Calculated properties

Br₃Cl₃N₂Y₄ (Cm); TPSS (remark: doubtful: it includes the strain energy of another functional's geometry); ΔH_mix relative to Y₂NCl₃ (C2/m) and Y₂NBr₃ (C2/m): 0.167 meV per atom